First-principles data

a (0001)-oriented HfW₂O₈ surface (space group P3̄m1, No. 164) (O termination above W, from the bulk band edges) was studied in r2SCAN+rVV10, where its conduction band minimum below the vacuum level equals 5.15 eV.
a (201̄)-oriented Cu₁₀Hg₃Zn₂Sn₅S₂₀ surface (space group C2, No. 5) (S (out of CuS₂) termination above Zn, S, Cu, S, Sn, CuS₂, Hg, CuS₂, Sn, S, Cu, S, Zn, CuS₂ and Sn, from the bulk band edges) was studied in DFT (r2SCAN), where its conduction band minimum below the vacuum level equals 5.50 eV.
Within hybrid DFT (HSE06), a (112̄0)-oriented Eu₄OBr₆ surface (space group P6₃mc, No. 186) (Br (out of EuBr₂) termination above EuBr (out of EuBr₂) and Eu₂OBr₂, from the bulk band edges) is found to have a conduction band minimum below the vacuum level of 1.92 eV.
Within DFT (r2SCAN), the (100) surface of Zn2SiO4-III (space group Pnma) (ending in Zn2O2 over O, from the bulk band edges) is found to have a conduction band minimum below the vacuum level of 3.70 eV.
a (011̄)-oriented In₄Sn₃O₁₂ surface (space group P1, No. 1) (O termination above O, 2 O and O, from the bulk band edges) was studied in hybrid DFT (HSE06), where its conduction band minimum below the vacuum level equals 5.14 eV.
a (100)-oriented zircon-type ScAsO₄ surface (space group I4₁/amd, No. 141) (O termination above ScAsO₂, from the bulk band edges) was studied in hybrid DFT (HSE06), where its conduction band minimum below the vacuum level equals 3.25 eV.
Experiment gives TiO2 (phase not stated) an electron affinity of 4.1 eV (from conduction band minimum versus vacuum). Within DFT (r2SCAN), the (100) surface of baddeleyite-type TiO2 (space group P21/c) (ending in O over Ti, from the bulk band edges) is found to have a conduction band minimum below the vacuum level of 5.29 eV.
Within r2SCAN+U, a (001)-oriented MgMo₂O₅ surface (space group Cmcm, No. 63) (O termination above Mo, from the bulk band edges) is found to have a conduction band minimum below the vacuum level of 3.96 eV.
Within hybrid DFT (HSE06), the (100) surface of YBO2Te (space group Cmc21) (ending in YBO2Te over YBO2Te, from the bulk band edges) is found to have a conduction band minimum below the vacuum level of 2.44 eV.
The (100) surface plane of arsenopyrite (FeAsS) (As termination above Fe, from the bulk band edges) was studied in hybrid DFT (HSE06), where its conduction band minimum below the vacuum level equals 4.17 eV.
Within DFT (r2SCAN), a (101̄1)-oriented CaMn₂P₂ surface (space group P3̄m1, No. 164) (Mn termination above P, from the bulk band edges) is found to have a conduction band minimum below the vacuum level of 2.91 eV.
a (213̄4)-oriented La₃ScO₆ surface (space group R3̄, No. 148) (LaO termination above LaO and O, from the bulk band edges) was studied in DFT (r2SCAN), where its conduction band minimum below the vacuum level equals 0.22 eV.
a (101̄1)-oriented Sr₇CaPt₂O₁₂ surface (space group R32, No. 155) (Sr termination above O, from the bulk band edges) was studied in DFT (r2SCAN), where its conduction band minimum below the vacuum level equals 1.16 eV.
Measurements on CuGaSe2 (I-42d) find an electron affinity of 4 eV. Within hybrid DFT (HSE06), the (102) surface of chalcopyrite CuGaSe2 (space group I-42d) (ending in CuGaSe2 over CuGaSe2, from the bulk band edges) is found to have a conduction band minimum below the vacuum level of 4.24 eV.
Within hybrid DFT (HSE06), a (101)-oriented BeCdSi₂As₄ surface (space group I4̄, No. 82) (Cd termination above As, from the bulk band edges) is found to have a conduction band minimum below the vacuum level of 3.39 eV.
a (001)-oriented La₃GaOS₅ surface (space group Pnma, No. 62) (GaS termination above S and La, from the bulk band edges) was studied in DFT (r2SCAN), where its conduction band minimum below the vacuum level equals 5.17 eV.
a (011̄)-oriented SrCaNi(PO₄)₂ surface (space group P1̄, No. 2) (2 O termination above O, from the bulk band edges) was studied in r2SCAN+U, where its conduction band minimum below the vacuum level equals 2.96 eV.
The (010) surface of Zn3V4(PO4)6 (space group P-1) (ending in O (out of VO3) over VO2 (out of VO3) and P, from the bulk band edges) was studied in r2SCAN+U, where its conduction band minimum below the vacuum level equals 4.50 eV.
Within r2SCAN+rVV10, a (101)-oriented BaAg₂SiSe₄ surface (space group I4̄2m, No. 121) (half a layer of Ba termination above Se, from the bulk band edges) is found to have a conduction band minimum below the vacuum level of 2.55 eV.
Within DFT (r2SCAN), a (010)-oriented YBiO₄ surface (space group C2/c, No. 15) (2 O termination above Y, from the bulk band edges) is found to have a conduction band minimum below the vacuum level of 6.62 eV.
Within r2SCAN+rVV10, a (110)-oriented Mg₄MnTe₄Se surface (space group I4̄, No. 82) (half a layer of Mg termination above Te, from the bulk band edges) is found to have a conduction band minimum below the vacuum level of 3.36 eV.
Within hybrid DFT (HSE06), a (001)-oriented CdZnS₂ surface (space group P4̄m2, No. 115) (half a layer of Zn termination above S, from the bulk band edges) is found to have a conduction band minimum below the vacuum level of 3.77 eV.
Within r2SCAN+rVV10, the (011) surface of SbAsO4 (space group P21/m) (ending in half a plane of O over AsO, half a plane of O and Sb, from the bulk band edges) is found to have a conduction band minimum below the vacuum level of 4.93 eV.
Within hybrid DFT (HSE06), a (001)-oriented Hg₂GeSiP₄ surface (space group I4̄, No. 82) (half a layer of P termination above HgGe, from the bulk band edges) is found to have a conduction band minimum below the vacuum level of 4.11 eV.